DFT results

At the LAK on r²SCAN geometries level, an O atom (bonded to 3 In and 2 Zn; to 3 In and 1 Zn without the defect; 3.96 Å from the defect) at an O vacancy holding one H (charge -1; as H on metal; the missing O was bonded to 1 In, 2 Ga and 1 Zn; nearest metals Ga at 1.8 Å, In at 1.9 Å, Ga at 2.3 Å, Zn at 2.3 Å and Ga at 3.5 Å) in amorphous multicomponent oxide with In, Ga and Zn cations in a mole ratio of 3:2:1 (remark: such values missed their lab check; a learned potential made the glass; metals trap two of the electrons, and in HSE06 such forms are almost never as stable as charge +1) shows a ¹⁷O quadrupole coupling C_Q (eQV_zz/h) of 1.55 MHz. At the r²SCAN level, an O atom (bonded to 2 In and 2 Zn; 3.44 Å from the defect) at an O vacancy holding one H (charge +1; as H on metal; the missing O was bonded to 2 In and 1 Zn; nearest metals Zn at 1.9 Å, In at 2.2 Å, In at 2.5 Å, Zn at 3.2 Å and In at 3.2 Å) in amorphous indium-zinc oxide (5:1 In:Zn) (remark: such values missed their lab check; a learned potential made the glass) shows a ¹⁷O quadrupole coupling C_Q (eQV_zz/h) of 3.29 MHz and an EFG tensor asymmetry of 0.27. At the HSE06 on r²SCAN geometries level, an O atom (bonded to 3 Ga; 2.46 Å from the defect) at an O vacancy (charge 0; the missing O was bonded to 3 Ga; nearest metals Ga at 1.9 Å, Ga at 2.2 Å, Ga at 2.4 Å, Ga at 2.6 Å and Ga at 3.9 Å) in amorphous indium-gallium oxide (1:5 In:Ga) (remark: such values missed their lab check; a learned potential made the glass) shows a ¹⁷O quadrupole coupling C_Q (eQV_zz/h) of 4.92 MHz. According to r²SCAN, an O atom (bonded to 1 In and 2 Ga; 3.14 Å from the defect) at an O vacancy holding two H (charge 0; as two H on metals; the missing O was bonded to 2 In and 1 Ga; nearest metals Ga at 1.9 Å, Ga at 2.7 Å, In at 2.9 Å, Ga at 3.2 Å and In at 3.3 Å) in amorphous indium-gallium oxide (1:2 In:Ga) (remark: such values missed their lab check; a learned potential made the glass; the sign means little, as η is near 1) has a ¹⁷O quadrupole coupling C_Q (eQV_zz/h) of 3.72 MHz and an EFG tensor asymmetry of 0.95. At the LAK on r²SCAN geometries level, an O atom (bonded to 3 In and 1 Zn at 1.99 to 2.32 Å) in amorphous In-Zn oxide (In:Zn = 1:2) (defect-free, quenched sample 5) (remark: such values missed their lab check; a learned potential made the glass; the sign means little, as η is near 1) shows a ¹⁷O quadrupole coupling C_Q (eQV_zz/h) of -3.56 MHz. According to LAK on r²SCAN geometries, an O atom (bonded to 2 In and 2 Zn at 2.00 to 2.35 Å) in amorphous multicomponent oxide with In, Ga and Zn cations in a mole ratio of 5:1:6 (defect-free, quenched sample 5) (remark: such values missed their lab check; a learned potential made the glass) has a ¹⁷O quadrupole coupling C_Q (eQV_zz/h) of 3.57 MHz. At the HSE06 on r²SCAN geometries level, an O atom (bonded to 3 In and 1 Zn; to 4 In without the defect; 2.74 Å from the defect) at an O vacancy holding one H (charge -1; as H on metal; the missing O was bonded to 2 In and 1 Zn; nearest metals In at 1.4 Å, In at 2.0 Å, Zn at 3.1 Å, Zn at 3.2 Å and In at 3.7 Å) in amorphous indium-zinc oxide (2:1 In:Zn) (remark: such values missed their lab check; a learned potential made the glass; metals trap two of the electrons, and in HSE06 such forms are almost never as stable as charge +1; includes a lasting rearrangement of the glass; the sign means little, as η is near 1) shows a ¹⁷O quadrupole coupling C_Q (eQV_zz/h) of -1.74 MHz. At the HSE06 on r²SCAN geometries level, an O atom (neighbours Ga at 1.83 Å (which has 4 O), Ga at 1.85 Å (4 O); 3.94 Å from the defect) at an O vacancy holding one H (charge -1; as H on metal; the missing O was bonded to 3 Ga; nearest metals Ga at 1.4 Å, Ga at 1.7 Å, Ga at 2.1 Å, Ga at 3.1 Å and Ga at 3.5 Å) in amorphous Ga2O3 (remark: such values missed their lab check; a learned potential made the glass; metals trap two of the electrons) shows a ¹⁷O quadrupole coupling C_Q (eQV_zz/h) of 4.72 MHz and an EFG tensor asymmetry of 0.61. At the HSE06 on r²SCAN geometries level, an O atom (bonded to 3 Ga; 3.52 Å from the defect) at an O vacancy holding one H (charge +1; as H on metal; the missing O was bonded to 3 Ga; nearest metals Ga at 1.7 Å, Ga at 2.1 Å, Ga at 3.0 Å, Ga at 3.0 Å and Zn at 3.1 Å) in amorphous gallium-zinc oxide (2:1 Ga:Zn) (remark: such values missed their lab check; a learned potential made the glass) shows a ¹⁷O quadrupole coupling C_Q (eQV_zz/h) of 5.52 MHz. At the HSE06 on r²SCAN geometries level, an O atom (bonded to 1 In, 1 Ga and 1 Zn; 2.11 Å from the defect) at interstitial H (charge +1; as a hydroxyl; nearest metals Ga at 2.5 Å, In at 2.5 Å, Ga at 2.8 Å, Zn at 2.9 Å and In at 2.9 Å) in amorphous multicomponent oxide with In, Ga and Zn cations in a mole ratio of 2:1:3 (remark: such values missed their lab check; a learned potential made the glass) shows a ¹⁷O quadrupole coupling C_Q (eQV_zz/h) of 4.78 MHz. According to LAK on r²SCAN geometries, an O atom (bonded to 1 In and 2 Zn at 1.97 to 2.08 Å) in amorphous In-Zn oxide (In:Zn = 1:5) (defect-free, quenched sample 6) (remark: such values missed their lab check; a learned potential made the glass) has a ¹⁷O quadrupole coupling C_Q (eQV_zz/h) of 2.87 MHz. At the LAK on r²SCAN geometries level, an O atom (bonded to 4 In; 3.15 Å from the defect) at an O vacancy (charge 0; the missing O was bonded to 2 In and 1 Ga; nearest metals Ga at 1.6 Å, In at 2.0 Å, In at 2.3 Å, In at 3.6 Å and In at 3.7 Å) in amorphous indium-gallium oxide (1:1 In:Ga) (remark: such values missed their lab check; a learned potential made the glass) shows a ¹⁷O quadrupole coupling C_Q (eQV_zz/h) of -1.56 MHz. According to r²SCAN with semicore states, an O atom (bonded to 4 Zn at 1.89 to 1.97 Å) in amorphous gallium-zinc oxide (1:2 Ga:Zn) (defect-free, quenched sample 6) (remark: such values missed their lab check; a learned potential made the glass) has a ¹⁷O quadrupole coupling C_Q (eQV_zz/h) of -1.82 MHz. At the r²SCAN level, an O atom (bonded to 4 In; 3.38 Å from the defect) at an O vacancy holding two H (charge +2; as one H on metal and a hydroxyl; the missing O was bonded to 4 In; nearest metals In at 2.1 Å, In at 2.1 Å, In at 2.4 Å, In at 2.6 Å and In at 3.5 Å) in amorphous In2O3 (a-In2O3) (remark: such values missed their lab check; a learned potential made the glass) shows a ¹⁷O quadrupole coupling C_Q (eQV_zz/h) of -2.40 MHz and an EFG tensor asymmetry of 0.56. According to LAK on r²SCAN geometries, an O atom (neighbours Ga at 1.90 Å (which has 5 O), In at 2.01 Å (4 O), In at 2.03 Å (5 O); 2.67 Å from the defect) at an O vacancy (charge 0; the missing O was bonded to 4 In; nearest metals In at 1.9 Å, In at 2.3 Å, In at 2.6 Å, In at 2.6 Å and In at 2.8 Å) in amorphous multicomponent oxide with In, Ga and Zn cations in a mole ratio of 3:1:1 (remark: such values missed their lab check; a learned potential made the glass; it may ionize in a larger cell) has a ¹⁷O quadrupole coupling C_Q (eQV_zz/h) of 5.11 MHz and an EFG tensor asymmetry of 0.20. At the r²SCAN with semicore states level, an O atom (bonded to 2 Ga and 1 Zn at 1.86 to 1.95 Å) in amorphous gallium-zinc oxide (5:1 Ga:Zn) (defect-free, quenched sample 3) (remark: such values missed their lab check; a learned potential made the glass) shows a ¹⁷O quadrupole coupling C_Q (eQV_zz/h) of 3.59 MHz. At the LAK on r²SCAN geometries level, an O atom (bonded to 3 In and 1 Zn; 3.39 Å from the defect) at an O vacancy with one H 2.7 Å away (charge -1; as H on metal; the missing O was bonded to 1 In and 2 Zn; the metals nearest to the vacant site are Zn at 1.2 Å, Zn at 1.8 Å, In at 2.3 Å, Ga at 2.9 Å and Ga at 2.9 Å) in amorphous InGaZnO4 (a-InGaZnO4) (remark: such values missed their lab check; a learned potential made the glass; metals trap two of the electrons, and in HSE06 such forms are almost never as stable as charge +1) shows a ¹⁷O quadrupole coupling C_Q (eQV_zz/h) of 2.08 MHz. According to r²SCAN, an O atom (bonded to 1 Ga and 3 Zn; 3.98 Å from the defect) at interstitial H (charge -1; as a hydroxyl; nearest metals Zn at 2.5 Å, Zn at 2.6 Å, Zn at 3.0 Å, Ga at 3.0 Å and Zn at 3.2 Å) in amorphous Ga-Zn oxide (Ga:Zn = 1:1) (remark: such values missed their lab check; a learned potential made the glass; metals trap two of the electrons) has a ¹⁷O quadrupole coupling C_Q (eQV_zz/h) of 2.33 MHz and an EFG tensor asymmetry of 0.52. At the r²SCAN level, an O atom (bonded to 1 In and 2 Zn; 3.21 Å from the defect) at interstitial H (charge +1; as a hydroxyl; nearest metals Ga at 2.5 Å, Zn at 2.6 Å, Ga at 2.7 Å, In at 2.7 Å and In at 2.8 Å) in amorphous multicomponent oxide with In, Ga and Zn cations in a mole ratio of 1:1:2 (remark: such values missed their lab check; a learned potential made the glass; includes a lasting rearrangement of the glass) shows a ¹⁷O quadrupole coupling C_Q (eQV_zz/h) of 1.11 MHz and an EFG tensor asymmetry of 0.67. At the r²SCAN level, an O atom (bonded to 2 In and 1 Ga; 3.54 Å from the defect) at an O vacancy (charge 0; the missing O was bonded to 2 In, 1 Ga and 1 Zn; nearest metals Ga at 2.2 Å, Zn at 2.2 Å, In at 2.3 Å, In at 2.6 Å and In at 3.0 Å) in amorphous multicomponent oxide with In, Ga and Zn cations in a mole ratio of 2:1:1 (remark: such values missed their lab check; a learned potential made the glass; includes a lasting rearrangement of the glass) shows a ¹⁷O quadrupole coupling C_Q (eQV_zz/h) of 3.32 MHz and an EFG tensor asymmetry of 0.23. At the r²SCAN with semicore states level, an O atom (bonded to 3 In and 1 Zn at 1.96 to 2.23 Å) in amorphous indium-zinc oxide (1:1 In:Zn) (defect-free, quenched sample 5) (remark: such values missed their lab check; a learned potential made the glass) shows a ¹⁷O quadrupole coupling C_Q (eQV_zz/h) of -1.65 MHz. At the LAK on r²SCAN geometries level, an O atom (bonded to 2 In and 1 Ga at 1.86 to 2.11 Å) in amorphous In-Ga oxide (In:Ga = 2:1) (defect-free, quenched sample 6) (remark: such values missed their lab check; a learned potential made the glass) shows a ¹⁷O quadrupole coupling C_Q (eQV_zz/h) of 4.32 MHz. According to HSE06 on r²SCAN geometries, an O atom (bonded to 2 In and 1 Ga; 3.75 Å from the defect) at interstitial H (charge -1; as H on metal; nearest metals In at 2.0 Å, In at 2.1 Å, In at 2.1 Å, In at 2.4 Å and In at 4.0 Å) in amorphous In-Ga oxide (In:Ga = 3:1) (remark: such values missed their lab check; a learned potential made the glass; usually not the lowest form at this charge) has a ¹⁷O quadrupole coupling C_Q (eQV_zz/h) of 5.54 MHz. According to HSE06 on r²SCAN geometries, an O atom (bonded to 1 In, 1 Ga and 2 Zn; 2.95 Å from the defect) at an O vacancy holding two H (charge +2; as one H on metal and a hydroxyl; the missing O was bonded to 1 Ga and 3 Zn; nearest metals Ga at 1.6 Å, Zn at 2.1 Å, Zn at 2.1 Å, Zn at 2.6 Å and In at 3.4 Å) in amorphous multicomponent oxide with In, Ga and Zn cations in a mole ratio of 1:3:6 (remark: such values missed their lab check; a learned potential made the glass) has a ¹⁷O quadrupole coupling C_Q (eQV_zz/h) of 3.24 MHz. According to r²SCAN, an O atom (neighbours Ga at 1.98 Å (which has 4 O), Zn at 2.11 Å (4 O), In at 2.12 Å (5 O), Ga at 2.22 Å (5 O); 2.39 Å from the defect) at an O vacancy (charge 0; the missing O was bonded to 3 In and 1 Ga; nearest metals In at 1.5 Å, Ga at 1.8 Å, In at 2.3 Å, In at 2.4 Å and Zn at 3.0 Å) in amorphous multicomponent oxide with In, Ga and Zn cations in a mole ratio of 3:1:2 (remark: such values missed their lab check; a learned potential made the glass; it may ionize in a larger cell) has a ¹⁷O quadrupole coupling C_Q (eQV_zz/h) of 3.51 MHz and an EFG tensor asymmetry of 0.51. At the r²SCAN level, an O atom (bonded to 1 In, 1 Ga and 1 Zn; 3.93 Å from the defect) at an O vacancy holding two H (charge +2; as one H on metal and a hydroxyl; the missing O was bonded to 2 In, 1 Ga and 1 Zn; nearest metals Zn at 2.0 Å, In at 2.2 Å, In at 2.3 Å, Ga at 2.5 Å and In at 3.4 Å) in amorphous In-Ga-Zn oxide (In:Ga:Zn = 1:2:1) (remark: such values missed their lab check; a learned potential made the glass) shows a ¹⁷O quadrupole coupling C_Q (eQV_zz/h) of 5.20 MHz and an EFG tensor asymmetry of 0.86. According to HSE06 on r²SCAN geometries, an O atom (neighbours In at 2.12 Å (which has 5 O), In at 2.13 Å (6 O), In at 2.22 Å (4 O), In at 2.52 Å (6 O); 3.56 Å from the defect) at an O vacancy holding one H (charge -1; as H on metal; the missing O was bonded to 3 In; nearest metals In at 1.8 Å, In at 2.2 Å, In at 2.2 Å, In at 2.9 Å and In at 3.6 Å) in amorphous multicomponent oxide with In, Ga and Zn cations in a mole ratio of 10:1:1 (remark: such values missed their lab check; a learned potential made the glass; it may ionize in a larger cell; metals trap two of the electrons, and in HSE06 such forms are almost never as stable as charge +1) has a ¹⁷O quadrupole coupling C_Q (eQV_zz/h) of 1.93 MHz and an EFG tensor asymmetry of 0.65. At the LAK on r²SCAN geometries level, an O atom (bonded to 1 In, 1 Ga and 2 Zn; 2.96 Å from the defect) at an O vacancy holding one H (charge +1; as H on metal; the missing O was bonded to 2 Ga and 1 Zn; nearest metals Ga at 1.7 Å, Ga at 1.7 Å, Zn at 2.6 Å, Ga at 3.5 Å and Zn at 3.5 Å) in amorphous In-Ga-Zn oxide (In:Ga:Zn = 2:3:1) (remark: such values missed their lab check; a learned potential made the glass; includes a lasting rearrangement of the glass; the sign means little, as η is near 1) shows a ¹⁷O quadrupole coupling C_Q (eQV_zz/h) of -3.00 MHz. According to HSE06 on r²SCAN geometries, an O atom (neighbours Ga at 1.84 Å (which has 4 O), Ga at 1.88 Å (4 O), Ga at 1.97 Å (3 O); 3.52 Å from the defect) at an O vacancy (charge 0; the missing O was bonded to 1 Ga and 3 Zn; nearest metals Ga at 1.6 Å, Zn at 1.7 Å, Zn at 2.6 Å, Zn at 2.8 Å and Ga at 3.2 Å) in amorphous gallium-zinc oxide (1:5 Ga:Zn) (remark: such values missed their lab check; a learned potential made the glass) has a ¹⁷O quadrupole coupling C_Q (eQV_zz/h) of 4.75 MHz and an EFG tensor asymmetry of 0.31. At the LAK on r²SCAN geometries level, an O atom (bonded to 1 In, 1 Ga and 1 Zn; 3.86 Å from the defect) at interstitial H (charge -1; as a hydroxyl; nearest metals Ga at 2.5 Å, In at 2.7 Å, In at 2.8 Å, In at 3.2 Å and Ga at 3.2 Å) in amorphous In-Ga-Zn oxide (In:Ga:Zn = 1:4:1) (remark: such values missed their lab check; a learned potential made the glass; metals trap two of the electrons, and in HSE06 such forms are almost never as stable as charge +1) shows a ¹⁷O quadrupole coupling C_Q (eQV_zz/h) of 4.72 MHz. According to HSE06 on r²SCAN geometries, an O atom (bonded to 3 Ga; 3.94 Å from the defect) at interstitial H (charge +1; as a hydroxyl; nearest metals Zn at 2.3 Å, Ga at 2.3 Å, Zn at 2.8 Å, Ga at 2.9 Å and Ga at 3.0 Å) in amorphous multicomponent oxide with In, Ga and Zn cations in a mole ratio of 1:3:2 (remark: such values missed their lab check; a learned potential made the glass; includes a lasting rearrangement of the glass) has a ¹⁷O quadrupole coupling C_Q (eQV_zz/h) of 6.59 MHz.